Calculated properties

HSE06 run on HfSiO4 (space group I41/amd), Ti on Hf's site next to interstitial H, charge 0, spin 1/2, about C1 symmetry, nucleus: O with 1 Si at 1.61 Å, 1 Ti at 2.03 Å and 1 Hf at 2.20 Å, 2.03 Å from the atom with the most spin finished: net p spin on the atom (in its PAW sphere) = 0.005 electrons
HSE06 run on cubic yttrium oxide (space group Ia-3, cubic), H–Si defect pair (H(i)–Si(Y)), charge +1, spin 1/2, on the Y site with 6 O at a mean 2.28 Å, about C1 symmetry, nucleus: O with 1 Si at 1.67 Å and 3 Y at 2.34 to 2.63 Å, 1.67 Å from the atom with the most spin (remark: this charge is never the stable one) finished: net p spin on the atom (in its PAW sphere) = 0.057 electrons
HSE06 run on AlN (aluminum nitride), Mg–Be defect pair (Mg(Al)–Be(Al)), charge 0, spin 1, about C1 symmetry, nucleus: N with 3 Al at 1.88 to 1.89 Å, with the most spin finished: net p spin on the atom (in its PAW sphere) = 0.490 electrons
HSE06 run on baddeleyite (zirconia), Sr replacing Zr, charge -1, spin 1/2, about C1 symmetry, nucleus: O with 2 Zr at 2.04 to 2.11 Å, 1 O at 2.09 Å and 1 Sr at 2.38 Å, with the most spin (remark: this charge is never the stable one) finished: net p spin on the atom (in its PAW sphere) = 0.479 electrons
HSE06 run on alpha-quartz silica, Na–Hf defect pair (Na(i)–Hf(Si)), charge 0, spin 1/2, about C1 symmetry, nucleus: O with 2 Si at 1.61 Å, 3.35 Å from the atom with the most spin (remark: this charge is never the stable one) finished: net p spin on the atom (in its PAW sphere) = 0.005 electrons
HSE06 run on beta-gallium oxide (space group C2/m, monoclinic), O–Ti defect pair (O(i)–Ti(Ga)), charge 0, spin 1/2, on the Ga site with 6 O at a mean 2.00 Å, about C1 symmetry, nucleus: O with 1 Ti at 1.93 Å, 1 O at 1.97 Å and 1 Ga at 2.01 Å, part of the defect and with the most spin (remark: this charge is never the stable one) finished: net p spin on the atom (in its PAW sphere) = 0.545 electrons
HSE06 run on HfO2 (space group Pca21), N on O's site next to interstitial H, charge +1, spin 1/2, on the O site with 3 Hf at a mean 2.10 Å, about C1 symmetry, nucleus: O with 3 Hf at 2.05 to 2.14 Å, 2.88 Å from the atom with the most spin (remark: this charge is never the stable one; the electron may be partly the host's own) finished: net p spin on the atom (in its PAW sphere) = 0.020 electrons
HSE06 run on α-alumina, Si–Mg defect pair (Si(Al)–Mg(Al)), charge +1, spin 1/2, about C1 symmetry, nucleus: O with 3 Al at 1.87 to 2.05 Å and 1 Mg at 2.33 Å, with the most spin finished: net p spin on the atom (in its PAW sphere) = 0.582 electrons
HSE06 run on hexagonal germanium dioxide, P–Hf defect pair (P(Ge)–Hf(Ge)), charge 0, spin 1/2, about C1 symmetry, nucleus: O with 1 P at 1.53 Å and 1 Hf at 2.23 Å, 2.63 Å from the atom with the most spin (remark: this charge is never the stable one) finished: net p spin on the atom (in its PAW sphere) = 0.050 electrons
HSE06 run on c-boron nitride, Mg–C defect pair (Mg(B)–C(B)), charge +1, spin 1/2, about Cs symmetry, nucleus: N with 3 B at 1.52 to 1.53 Å and 1 Mg at 1.85 Å, with the most spin finished: net p spin on the atom (in its PAW sphere) = 0.330 electrons
HSE06 run on HfZrO4 (HZO) (space group Pc, monoclinic), Al–Al defect pair (Al(Zr)–Al(Zr)), polar orthorhombic phase, Hf and Zr in alternate (001) planes, charge -1, spin 1/2, about C1 symmetry, nucleus: O with 1 Al at 2.04 Å, 1 Zr at 2.04 Å, 1 Hf at 2.14 Å and 1 O at 2.24 Å, 2.24 Å from the atom with the most spin (remark: this charge is never the stable one) finished: net p spin on the atom (in its PAW sphere) = 0.183 electrons
HSE06 run on GaN (gallium nitride), Ca replacing Ga, charge 0, spin 1/2, about Cs symmetry, nucleus: N with 3 Ga at 1.96 to 1.98 Å and 1 Ca at 2.26 Å, with the most spin finished: net p spin on the atom (in its PAW sphere) = 0.505 electrons
HSE06 run on cubic indium oxide, Zn–Al defect pair (Zn(In)–Al(In)), charge 0, spin 1/2, on the In site with 6 O at a mean 2.18 Å and the In site with 6 O at a mean 2.19 Å, about C1 symmetry, nucleus: O with 1 Al at 1.99 Å and 2 In at 2.24 to 2.35 Å, with the most spin (remark: a lower, rearranged state exists) finished: net p spin on the atom (in its PAW sphere) = 0.657 electrons
HSE06 run on beta-Si3N4 (space group P63/m), Re on Si's site, charge +2, spin 1/2, about Cs symmetry, nucleus: N with 2 Si at 1.77 to 1.79 Å and 1 Re at 1.85 Å, 1.85 Å from the atom with the most spin finished: net p spin on the atom (in its PAW sphere) = -0.002 electrons
HSE06 run on InGaZnO4 (space group P2/m), Li on Zn's site next to interstitial F, Ga and Zn ordered in rows, charge -1, spin 1/2, about C1 symmetry, nucleus: O with 2 Ga at 1.82 to 2.14 Å and 1 Zn at 2.12 Å, with the most spin finished: net p spin on the atom (in its PAW sphere) = 0.593 electrons
HSE06 run on wurtzite ZnO (space group P63mc), Cu on Zn's site next to interstitial Li, charge +1, spin 1/2, about C1 symmetry, nucleus: O with 1 Cu at 1.87 Å and 3 Zn at 1.97 to 2.00 Å, 1.87 Å from the atom with the most spin finished: net p spin on the atom (in its PAW sphere) = 0.049 electrons
HSE06 run on rutile tin dioxide, Ru replacing Sn, charge +1, spin 3/2, about D2h symmetry, nucleus: O with 3 Sn at 2.04 to 2.08 Å, 3.79 Å from the atom with the most spin, mean of 4 alike finished: net p spin on the atom (in its PAW sphere) = 0.011 electrons